amorphous InGaZnO4 generated with a cooling rate of 270 K/ps, O atom (bonded to 1 In, 1 Ga and 1 Zn; 3.13 Å from the defect) at an O vacancy (charge +2; the missing O was bonded to 2 Ga and 1 Zn; nearest metals Ga at 2.1 Å, Ga at 2.7 Å, Zn at 2.7 Å, Ga at 3.4 Å and Zn at 3.9 Å) | r²SCAN (remark: such values missed their lab check; a learned potential made the glass) | C_Q (e²qQ/h) of ¹⁷O 4.58 MHz | quadrupolar asymmetry 0.47